Compound  System  Functional  Remark  Result
CH3CH2I on CH2CHCHCH2-precovered Ru(0001) (2.0 CH2CHCHCH2/nm²)  1.02 nm² surface supercell  r²SCAN+rVV10//rev-vdW-DF2  the same calculation in rev-vdW-DF2 missed its lab check on clean surfaces  ΔE_ads (negative for stable adsorption) -1.34 eV; adsorption energy difference from the bare surface (positive if weaker) 0.31 eV
CpH on the Al/Ru-terminated RuAl(110) surface  -  RPBE//rev-vdW-DF2  the same calculation in rev-vdW-DF2 missed its lab check  ΔE_ads (negative for stable adsorption) -0.83 eV; formation energy w.r.t. CH4(g) + H2(g) 5.67 eV